Calculated properties

TiSiC2 (P3m1) was studied in MACE-MPA-0+D3(BJ) (machine-learned potential), where its ΔEf equals -0.16 eV/atom.

Within LAK, an ultrathin sheet of W2Se3Te (C2/m) (1 layer thick) (remark: doubtful: it includes the strain energy of another functional's geometry) is found to have a ΔEf of -0.32 eV/atom.

Within PBE+D3(BJ), HfZrS4 (P-3m1) is found to have a ΔEf of -1.68 eV/atom.

Within DFT (LDA), NiAs-type CrTe (remark: doubtful: it includes the strain energy of another functional's geometry) is found to have a ΔEf of 0.24 eV/atom.

Within DFT (LDA), HfSe2 (P21/c) (remark: doubtful: it includes the strain energy of another functional's geometry) is found to have a ΔEf of -1.24 eV/atom.

CdHgSe2 (P3m1) was studied in DFT-PBE, where its ΔEf equals -0.40 eV/atom.

Within PET-OMat-S (machine-learned potential), AuNiSn (I4/mmm) is found to have a ΔEf of -0.13 eV/atom.

LuScSbBi (R3m) was studied in PET-OMAD-S (machine-learned potential), where its ΔEf equals -0.80 eV/atom.

Within PBE+D3, Cd2P3 (C2/m) (remark: doubtful: it includes the strain energy of another functional's geometry) is found to have a ΔEf of 0.06 eV/atom.

An ultrathin sheet of TlGa3Ge4Te4 (Cm) (1 layer thick) was studied in PET-OMat-S+D3(BJ) (machine-learned potential), where its ΔEf equals -0.10 eV/atom.

Within PBE+D3(BJ), an ultrathin sheet of SnCuO2 (P4mm) (1 layer thick) is found to have a ΔEf of -0.73 eV/atom.

LiSr3SbO6 (R-3c) was studied in DFT-r2SCAN (remark: doubtful: it includes the strain energy of another functional's geometry), where its ΔEf equals -2.67 eV/atom.